Calculated properties

Formula; Space group; System; Method; Remark; Isotropic hyperfine interaction with the ²⁹Si nucleus [MHz]; Silicon-29 dipolar hyperfine coupling constant (A∥ − A_iso)/2 [MHz]
diamond cubic Si; Fd-3m; interstitial Cd, charge +1, spin 1/2, about Td symmetry, nucleus: Si with 4 Si at 2.35 to 2.36 Å, 4.55 Å from the atom with the most spin, mean of 12 alike; DD-PBE0 on HSE06 geometries; "this charge is never the stable one; probably depends on the cell's size; the isotropic part lacks core polarization"; -1.62; -0.81
3C-SiC; F-43m; interstitial C, 3C polytype, charge +1, spin 1/2, about D2 symmetry, nucleus: Si with 4 C at 1.83 to 1.87 Å, 1.83 Å from the atom with the most spin, mean of 4 alike; DD-PBE0 on HSE06 geometries; the isotropic part lacks core polarization; -50.5; -5.13